DFT results

## interstitial O at the 180° domain wall on (010) in polar orthorhombic (Pca21) HfO2, with the tetragonal pattern kept and the polar layers in register, charge -2, defect at (0, 0, 0.5) of the non-polar parent's cell, one defect per 53 Å² of wall, wall moving with oxygen staying in its cation tetrahedron
r²SCAN on r²SCAN+rVV10 geometries results
remark: not checked against measurements
barrier for the same area of wall without the defect: 0.282 eV

## Y impurity replacing Hf at the 180° DW on (110) in the polar o-phase (Pca2_1) of HfO₂, with the tetragonal pattern reversed and the polar layers in register, charge -1, defect at (0, 0, 0) of the non-polar parent's cell, one defect per 73 Å² of wall, wall moving with oxygen crossing the cation plane
r²SCAN+rVV10 results
remark: not checked against measurements; depends on the cell's width
barrier for the same area of wall without the defect: 0.264 eV